Formula; Space group; System; Functional; Result; experiment
rutile titanium(IV) oxide; -; (001) surface, 4.4 Å film; DFT-LDA; γ_surf 2.38 J/m2; TiO2 (rutile, P42/mnm): mean surface energy = 2.2 J/m² (calorimetry)
MoGaAs; I4mm; (100) surface, 4.9 Å film; DFT (PBEsol); electronic density of states near the Fermi level (within about 0.2 eV) 0.565 states/eV per atom; -